[r²SCAN+rVV10] tetragonal TlGaO2 (thallium gallium oxide) (I-42d): density = 8.09 g cm⁻³, energy relative to competing phases = 29 meV per atom, atomisation energy per atom = 4.35 eV/atom
[r2SCAN] monoclinic Ni11IrTe8 (nickel iridium telluride) (Pm), spin-paired calculation: density = 8.77 g cm⁻³, atomisation energy per atom = 3.95 eV/atom, total density of states (TDOS) at EF = 0.731 per eV per atom
[r²SCAN+rVV10] tetragonal Mg8Al11Sn8As27 (magnesium aluminum tin arsenide) (I-4): density = 4.20 g cm⁻³, atomisation energy per atom = 3.53 eV/atom
[r²SCAN+D4] rhombohedral Pr7O8Te2 (R-3m): density = 6.95 g cm⁻³, energy relative to competing phases = 93 meV per atom, total density of states (TDOS) at EF = 0.12 per eV per atom
[r²SCAN+D4] tetragonal Hf7Te8 (hafnium telluride) (P4mm): density = 9.29 g cm⁻³, energy relative to competing phases = 45 meV per atom, total density of states (TDOS) at EF = 0.22 per eV per atom
[r²SCAN+U] monoclinic Ba4Mn3CrS8O32 (C2): density = 3.69 g cm⁻³, energy relative to competing phases = 39 meV per atom
[r²SCAN+U] rhombohedral MgNiO3 (magnesium nickel oxide) (R-3): density = 4.68 g cm⁻³, energy relative to competing phases = 78 meV per atom
[r2SCAN] BaThP2 (P63/mmc): density = 6.00 g cm⁻³, atomisation energy per atom = 5.28 eV/atom
[r2SCAN] tetragonal ThGdLa22O32Cl8 (P4mm): density = 5.64 g cm⁻³, energy relative to competing phases = 63 meV per atom, atomisation energy per atom = 6.65 eV/atom
[r2SCAN] monoclinic Th2SrBaCs4O8 (C2/m): density = 6.46 g cm⁻³, energy relative to competing phases = 4 meV per atom, atomisation energy per atom = 5.32 eV/atom
[r2SCAN] orthorhombic HfGe (hafnium germanide) (Cmcm): density = 11.51 g cm⁻³, energy relative to competing phases = 23 meV per atom, atomisation energy per atom = 5.79 eV/atom, total density of states (TDOS) at EF = 0.30 per eV per atom
[r²SCAN+U] orthorhombic SrNiO2 (strontium nickel oxide) (Pmmm): density = 5.50 g cm⁻³, energy relative to competing phases = 154 meV per atom
[r²SCAN+rVV10] cubic Ba4Zr3TiO12 (barium zirconium titanium oxide) (Im-3m): density = 6.21 g cm⁻³, energy relative to competing phases = 9 meV per atom, atomisation energy per atom = 6.91 eV/atom
[r2SCAN] cubic ScZr6TaC8 (scandium zirconium tantalum carbide) (Fm-3m): density = 7.08 g cm⁻³, energy relative to competing phases = 13 meV per atom, atomisation energy per atom = 7.64 eV/atom, total density of states (TDOS) at EF = 0.12 per eV per atom
[r²SCAN+rVV10] Ca2Ni3 (P-3m1): density = 3.88 g cm⁻³, energy relative to competing phases = 43 meV per atom, atomisation energy per atom = 3.89 eV/atom, total density of states (TDOS) at EF = 0.70 per eV per atom
[r2SCAN] trigonal intermetallic Ti2CrOs3 (P-3m1): density = 13.95 g cm⁻³, energy relative to competing phases = 78 meV per atom, atomisation energy per atom = 6.66 eV/atom, total density of states (TDOS) at EF = 0.28 per eV per atom
[r2SCAN] rhombohedral ordered Zr0.75Ti0.25N (R-3m): density = 6.86 g cm⁻³, energy relative to competing phases = 48 meV per atom, atomisation energy per atom = 7.02 eV/atom, total density of states (TDOS) at EF = 0.34 per eV per atom
[r2SCAN] Ga2GeAs2 (R3m): density = 5.27 g cm⁻³, energy relative to competing phases = 17 meV per atom, atomisation energy per atom = 3.41 eV/atom
[r2SCAN] triclinic Sr7Y5Os4O24 (strontium yttrium osmium oxide) (P1): density = 6.70 g cm⁻³, energy relative to competing phases = 38 meV per atom, atomisation energy per atom = 6.11 eV/atom, total density of states (TDOS) at EF = 0.10 per eV per atom
[r²SCAN+rVV10] Bi3SbS6 (P21/m): density = 6.15 g cm⁻³, atomisation energy per atom = 3.29 eV/atom
[r2SCAN] NaCl-type silver monofluoride: density = 7.07 g cm⁻³, atomisation energy per atom = 3.01 eV/atom; vs expt.: density 7.076 g/cm³ (293 K), cohesive energy 136 kcal/mol, or 2.95 eV per atom (six-coordinate structure)
[r²SCANh] orthorhombic Sn7Ga16SiO40 (Pmm2): density = 5.87 g cm⁻³
[r²SCAN+D4] trigonal Ac2FrSbTe2 (P-3m1): density = 6.64 g cm⁻³, energy relative to competing phases = 6 meV per atom
[r2SCAN] tetragonal silicon(IV) oxide (SiO2) (I41/amd): density = 1.65 g cm⁻³, energy relative to competing phases = 21 meV per atom, atomisation energy per atom = 6.45 eV/atom; vs expt.: SiO2 (phase not stated): density 2.65 g/cm³ (crystalline), cohesive energy 433 kcal/mol
[r²SCAN+D4] orthorhombic Sc4Se3SCl4 (Cmm2): density = 3.34 g cm⁻³, energy relative to competing phases = 13 meV per atom
[r2SCAN] monoclinic ZrNb2C2 (zirconium niobium carbide) (C2/m): density = 7.17 g cm⁻³, energy relative to competing phases = 56 meV per atom, atomisation energy per atom = 7.46 eV/atom, total density of states (TDOS) at EF = 0.48 per eV per atom
[r2SCAN] trigonal intermetallic Pd3In2 (P-3m1): density = 9.66 g cm⁻³, atomisation energy per atom = 3.85 eV/atom, total density of states (TDOS) at EF = 0.40 per eV per atom
[r2SCAN] trigonal V7N9 (vanadium nitride) (P-31m): density = 5.39 g cm⁻³, energy relative to competing phases = 166 meV per atom, atomisation energy per atom = 5.76 eV/atom, total density of states (TDOS) at EF = 0.29 per eV per atom
[r2SCAN] tetragonal Al4SiC4 (I-42m): density = 2.95 g cm⁻³, energy relative to competing phases = 184 meV per atom, atomisation energy per atom = 5.55 eV/atom; vs expt.: Al4SiC4 (hexagonal, P63mc): density 3.03 g/cm³
[r²SCAN+rVV10] KYTiSnO6 (P21/c): density = 5.05 g cm⁻³, energy relative to competing phases = 9 meV per atom, atomisation energy per atom = 6.01 eV/atom
[r2SCAN] orthorhombic NiAl2S3 (nickel aluminum sulfide) (Cmc21): density = 3.28 g cm⁻³, energy relative to competing phases = 188 meV per atom, atomisation energy per atom = 4.30 eV/atom
[r²SCAN+rVV10] Zr2Hg4In2N (P-3m1): density = 11.00 g cm⁻³, energy relative to competing phases = 76 meV per atom, atomisation energy per atom = 3.30 eV/atom, total density of states (TDOS) at EF = 0.36 per eV per atom